Computed values

* SiHCl$_{3}$ on Si-terminated tetragonal MoSi$_{2}$(112) with 16.9 preadsorbed Si atoms/nm², cell cross-section 1.24 nm^2: rev-vdW-DF2 (remark: this method missed its lab check on clean surfaces; the surface itself rearranges; the layer rearranges into a lower form than its reference; the layer has a lower arrangement that the search missed) energy of adsorption (negative = exothermic) -0.45 eV, change in E$_{ads}$ with respect to the pristine surface (positive = less strongly bound) -0.05 eV
* a 6-atom Ti cluster on monolayer MoSe2, unreacted with the surface: rev-vdW-DF2 (remark: the same calculation in r2SCAN+rVV10 missed its lab check; rests on an intact structure that is metastable against reacting with the surface) energy difference between heaped or upright and flat-lying structures (former minus latter) -1.27 eV
* alpha-quartz silicon dioxide in No. 154, pair made of Si-site C and an interstitial Li atom, global-minimum configuration found for each charge state: HSE (remark: the supercell may bias an open shell's anisotropy; not checked against measurements) (+1/0) charge transition level above the VBM at -1.5% hydrostatic volume change 5.599 eV, (+1/0) charge transition level above the VBM at +1.5% hydrostatic volume change 5.395 eV, ε(+1/0) − E$_{VBM}$ at -2% biaxial (001) strain 5.767 eV, ε(+1/0) − E$_{VBM}$ at +2% biaxial (001) strain 5.204 eV, thermodynamic transition level (+1/0) relative to the valence band maximum, uniaxial stress along [100] giving -1% strain, energetically preferred orientation 5.552 eV, thermodynamic transition level (+1/0) relative to the valence band maximum, uniaxial stress along [100] giving +1% strain, energetically preferred orientation 5.405 eV
* bare Ru(0001), etch step CHF3(g) → CHF2 (on 2 Ru) + F (on 1 Ru) (CHF3 breaking its C-F bond), 1.01 nm² cell: r2SCAN+rVV10 (remark: its electronic state is in doubt) r(F-C) at the TS, bond broken 2.28 Å, lower bound on the imaginary-mode wavenumber of the transition state 155 cm-1